Compound & System & Method & Remark & Result \\
\hline
amorphous In-Ga-O with In:Ga = 3:1 & In atom (bonded to 5 O; 3.47 Å from the defect) at an O vacancy (charge +2; the missing O was bonded to 4 In; nearest metals In at 2.5 Å, In at 2.6 Å, In at 2.7 Å, In at 2.8 Å and Ga at 2.9 Å) & r2SCAN & such values missed their lab check, which had only other elements; a learned potential made the glass & ¹¹⁵In nuclear quadrupole coupling constant (C_Q) -144 MHz; electric field gradient asymmetry parameter 0.27 \\
amorphous In-Ga-O with In:Ga = 2:1 & In atom (bonded to 5 O; 3.82 Å from the defect) at an O vacancy holding one H (charge -1; as H on metal; the missing O was bonded to 2 In and 1 Ga; nearest metals In at 1.9 Å, In at 2.0 Å, Ga at 2.8 Å, In at 3.4 Å and In at 3.4 Å) & HSE06 on r²SCAN geometries & such values missed their lab check, which had only other elements; a learned potential made the glass; it may ionize in a larger cell; metals trap two of the electrons, and in HSE06 such forms are almost never as stable as charge +1; includes a lasting rearrangement of the glass; the sign means little, as η is near 1 & ¹¹⁵In nuclear quadrupole coupling constant (C_Q) -249 MHz \\
amorphous phase of In-Ga-Zn-O with 3:1:2 cation stoichiometry & In atom (with a share of the trapped electrons; neighbours O at 2.10, 2.14, 2.21 and 2.22 Å; nearest metal Zn at 3.10 Å; 1.92 Å from the defect) at an O vacancy (charge 0; the missing O was bonded to 3 In; nearest metals In at 1.9 Å, In at 1.9 Å, In at 2.3 Å, Zn at 3.5 Å and Zn at 3.5 Å) & r2SCAN & such values missed their lab check, which had only other elements; a learned potential made the glass & ¹¹⁵In nuclear quadrupole coupling constant (C_Q) 140 MHz; electric field gradient asymmetry parameter 0.44 \\
amorphous In-Zn-O with In:Zn = 1:5 & In atom (bonded to 5 O; 3.34 Å from the defect) at an O vacancy (charge +2; the missing O was bonded to 1 In and 3 Zn; nearest metals Zn at 1.7 Å, Zn at 1.9 Å, Zn at 2.5 Å, In at 2.7 Å and Zn at 3.3 Å) & HSE06 on r²SCAN geometries & such values missed their lab check, which had only other elements; a learned potential made the glass; includes a lasting rearrangement of the glass & ¹¹⁵In nuclear quadrupole coupling constant (C_Q) 143 MHz \\
amorphous In-Zn-O with In:Zn = 2:1 & In atom (bonded to 5 O; 3.60 Å from the defect) at an O vacancy (charge +2; the missing O was bonded to 3 In; nearest metals In at 2.3 Å, In at 2.3 Å, In at 2.4 Å, Zn at 3.1 Å and In at 3.6 Å) & r2SCAN & such values missed their lab check, which had only other elements; a learned potential made the glass & ¹¹⁵In nuclear quadrupole coupling constant (C_Q) 232 MHz; electric field gradient asymmetry parameter 0.86 \\
amorphous phase of In-Ga-Zn-O with 10:1:1 cation stoichiometry & In atom (bonded to 6 O at 2.09 to 2.49 Å), defect-free, quenched sample 6 & HSE06 on r²SCAN geometries & such values missed their lab check, which had only other elements; a learned potential made the glass & ¹¹⁵In nuclear quadrupole coupling constant (C_Q) 270 MHz \\
amorphous phase of In-Ga-Zn-O with 3:1:1 cation stoichiometry & In atom (bonded to 6 O at 2.07 to 2.53 Å), defect-free, quenched sample 6 & HSE06 on r²SCAN geometries & such values missed their lab check, which had only other elements; a learned potential made the glass & ¹¹⁵In nuclear quadrupole coupling constant (C_Q) -253 MHz \\
amorphous phase of In-Ga-Zn-O with 2:1:3 cation stoichiometry & In atom (bonded to 5 O; 3.53 Å from the defect) at an O vacancy (charge 0; the missing O was bonded to 1 Ga and 2 Zn; nearest metals Ga at 1.4 Å, Zn at 1.5 Å, Zn at 2.1 Å, Zn at 3.1 Å and In at 3.5 Å) & LAK on r²SCAN geometries & such values missed their lab check, which had only other elements; a learned potential made the glass & ¹¹⁵In nuclear quadrupole coupling constant (C_Q) -291 MHz \\
amorphous In-Zn oxide (In:Zn = 5:1) & In atom (bonded to 6 O; 2.83 Å from the defect) at interstitial H (charge -1; as a hydroxyl; nearest metals In at 2.6 Å, In at 2.8 Å, In at 2.8 Å, In at 2.8 Å and In at 2.8 Å) & r2SCAN & such values missed their lab check, which had only other elements; a learned potential made the glass; it may ionize in a larger cell; metals trap two of the electrons, and in HSE06 such forms are almost never as stable as charge +1; includes a lasting rearrangement of the glass & ¹¹⁵In nuclear quadrupole coupling constant (C_Q) -85 MHz; electric field gradient asymmetry parameter 0.78 \\
In₂O₃ in the amorphous state & In atom (with a share of the trapped electrons; neighbours O at 2.06, 2.15, 2.28 and 2.52 Å; nearest metal In at 2.83 Å; 3.98 Å from the defect) at interstitial H (charge -1; as a hydroxyl; nearest metals In at 2.6 Å, In at 2.7 Å, In at 2.9 Å, In at 3.2 Å and In at 3.2 Å) & r2SCAN & such values missed their lab check, which had only other elements; a learned potential made the glass; metals trap two of the electrons, and in HSE06 such forms are almost never as stable as charge +1; includes a lasting rearrangement of the glass & ¹¹⁵In nuclear quadrupole coupling constant (C_Q) 306 MHz; electric field gradient asymmetry parameter 0.67 \\
amorphous phase of In-Ga-Zn-O with 1:1:4 cation stoichiometry & In atom (bonded to 6 O; 3.85 Å from the defect) at an O vacancy with one H 3.0 Å away (charge -1; as H on metal; the missing O was bonded to 1 In and 2 Zn; the metals nearest to the vacant site are In at 1.5 Å, Zn at 1.7 Å, Zn at 2.6 Å, Ga at 3.1 Å and Zn at 3.1 Å) & HSE06 on r²SCAN geometries & such values missed their lab check, which had only other elements; a learned potential made the glass; metals trap two of the electrons, and in HSE06 such forms are almost never as stable as charge +1 & ¹¹⁵In nuclear quadrupole coupling constant (C_Q) 250 MHz \\
amorphous phase of In-Ga-Zn-O with 3:2:1 cation stoichiometry & In atom (with a share of the trapped electrons; neighbours O at 2.12, 2.24, 2.25, 2.34 and 2.36 Å; nearest metal In at 2.87 Å; 3.97 Å from the defect) at interstitial H (charge -1; as a hydroxyl; nearest metals Ga at 2.3 Å, Zn at 2.6 Å, In at 2.7 Å, Ga at 2.7 Å and Ga at 3.0 Å) & HSE06 on r²SCAN geometries & such values missed their lab check, which had only other elements; a learned potential made the glass; it may ionize in a larger cell; metals trap two of the electrons, and in HSE06 such forms are almost never as stable as charge +1 & ¹¹⁵In nuclear quadrupole coupling constant (C_Q) -285 MHz; electric field gradient asymmetry parameter 0.50 \\
amorphous In-Ga-Zn oxide (In:Ga:Zn = 2:3:1) & In atom (bonded to 5 O; 3.73 Å from the defect) at an O vacancy holding one H (charge +1; as H on metal; the missing O was bonded to 2 In, 1 Ga and 1 Zn; nearest metals Ga at 2.1 Å, In at 2.2 Å, Zn at 2.3 Å, In at 2.9 Å and Ga at 3.5 Å) & LAK on r²SCAN geometries & such values missed their lab check, which had only other elements; a learned potential made the glass & ¹¹⁵In nuclear quadrupole coupling constant (C_Q) -227 MHz \\
amorphous In-Ga oxide (In:Ga = 1:1) & In atom (bonded to 6 O; 3.00 Å from the defect) at interstitial H (charge +1; as a hydroxyl; nearest metals In at 2.6 Å, In at 2.6 Å, In at 3.0 Å, In at 3.4 Å and In at 3.4 Å) & r2SCAN & such values missed their lab check, which had only other elements; a learned potential made the glass & ¹¹⁵In nuclear quadrupole coupling constant (C_Q) 228 MHz; electric field gradient asymmetry parameter 0.29 \\
amorphous In-Ga-O with In:Ga = 1:5 & In atom (bonded to 5 O; to 6 O without the defect; 3.22 Å from the defect) at interstitial H (charge +1; as a hydroxyl; nearest metals Ga at 2.4 Å, Ga at 2.5 Å, Ga at 2.9 Å, In at 3.0 Å and Ga at 3.1 Å) & r2SCAN & such values missed their lab check, which had only other elements; a learned potential made the glass; includes a lasting rearrangement of the glass & ¹¹⁵In nuclear quadrupole coupling constant (C_Q) 317 MHz; electric field gradient asymmetry parameter 0.25 \\
amorphous In-Ga-Zn oxide (In:Ga:Zn = 1:3:6) & In atom (bonded to 5 O; 3.53 Å from the defect) at an O vacancy holding two H (charge 0; as two H on metals; the missing O was bonded to 4 Zn; nearest metals Zn at 1.8 Å, Zn at 2.1 Å, Zn at 2.4 Å, Zn at 2.8 Å and Ga at 3.4 Å) & r2SCAN & such values missed their lab check, which had only other elements; a learned potential made the glass; the sign means little, as η is near 1 & ¹¹⁵In nuclear quadrupole coupling constant (C_Q) -183 MHz; electric field gradient asymmetry parameter 0.97 \\
amorphous phase of In-Ga-Zn-O with 1:4:1 cation stoichiometry & In atom (bonded to 5 O; 3.87 Å from the defect) at an O vacancy (charge 0; the missing O was bonded to 3 Ga; nearest metals Ga at 1.4 Å, Ga at 1.7 Å, Ga at 2.4 Å, Ga at 3.5 Å and In at 3.6 Å) & r2SCAN & such values missed their lab check, which had only other elements; a learned potential made the glass & ¹¹⁵In nuclear quadrupole coupling constant (C_Q) 123 MHz; electric field gradient asymmetry parameter 0.07 \\
amorphous In-Ga-O with In:Ga = 1:2 & In atom (bonded to 5 O and 1 H; to 6 O without the defect; 1.97 Å from the defect) at interstitial H (charge -1; as H on metal; nearest metals In at 1.9 Å, In at 2.0 Å, Ga at 3.2 Å, Ga at 3.2 Å and In at 3.5 Å) & HSE06 on r²SCAN geometries & such values missed their lab check, which had only other elements; a learned potential made the glass; usually not the lowest form at this charge; includes a lasting rearrangement of the glass & ¹¹⁵In nuclear quadrupole coupling constant (C_Q) -140 MHz \\
amorphous phase of In-Ga-Zn-O with 1:2:1 cation stoichiometry & In atom (neighbours O at 2.07, 2.08, 2.08, 2.10 and 2.63 Å; nearest metal Ga at 2.97 Å; 2.81 Å from the defect) at interstitial H (charge +1; as a hydroxyl; nearest metals Ga at 2.3 Å, Ga at 2.4 Å, In at 2.8 Å, Ga at 2.9 Å and In at 3.0 Å) & LAK on r²SCAN geometries & such values missed their lab check, which had only other elements; a learned potential made the glass; includes a lasting rearrangement of the glass & ¹¹⁵In nuclear quadrupole coupling constant (C_Q) -232 MHz; electric field gradient asymmetry parameter 0.33 \\
amorphous phase of In-Ga-Zn-O with 4:1:1 cation stoichiometry & In atom (bonded to 6 O; 3.22 Å from the defect) at interstitial H (charge +1; as a hydroxyl; nearest metals In at 2.4 Å, In at 2.6 Å, In at 2.7 Å, Ga at 2.8 Å and Ga at 2.8 Å) & LAK on r²SCAN geometries & such values missed their lab check, which had only other elements; a learned potential made the glass; includes a lasting rearrangement of the glass & ¹¹⁵In nuclear quadrupole coupling constant (C_Q) -238 MHz \\
amorphous In-Zn-O with In:Zn = 1:1 & In atom (bonded to 5 O; 2.96 Å from the defect) at an O vacancy holding one H (charge +1; as H on metal; the missing O was bonded to 1 In and 3 Zn; nearest metals Zn at 2.0 Å, In at 2.2 Å, Zn at 2.3 Å, In at 3.0 Å and Zn at 3.1 Å) & HSE06 on r²SCAN geometries & such values missed their lab check, which had only other elements; a learned potential made the glass; includes a lasting rearrangement of the glass & ¹¹⁵In nuclear quadrupole coupling constant (C_Q) 260 MHz \\
low-density amorphous InGaZnO₄ (5.24 g/cm³) & In atom (bonded to 5 O; to 6 O without the defect; 2.87 Å from the defect) at an O vacancy with one H 3.9 Å away (charge -1; as H on metal; the missing O was bonded to 2 In and 1 Ga; the metals nearest to the vacant site are In at 1.6 Å, In at 2.0 Å, In at 2.9 Å, In at 3.5 Å and Ga at 3.5 Å) & HSE06 on r²SCAN geometries & such values missed their lab check, which had only other elements; a learned potential made the glass; metals trap two of the electrons, and in HSE06 such forms are almost never as stable as charge +1 & ¹¹⁵In nuclear quadrupole coupling constant (C_Q) 428 MHz \\
amorphous phase of In-Ga-Zn-O with 5:1:3 cation stoichiometry & In atom (bonded to 4 O; to 5 O without the defect; 2.58 Å from the defect) at an O vacancy (charge +2; the missing O was bonded to 2 In and 2 Zn; nearest metals Zn at 2.4 Å, In at 2.6 Å, Zn at 2.6 Å, In at 2.7 Å and In at 3.3 Å) & HSE06 on r²SCAN geometries & such values missed their lab check, which had only other elements; a learned potential made the glass; includes a lasting rearrangement of the glass & ¹¹⁵In nuclear quadrupole coupling constant (C_Q) 227 MHz \\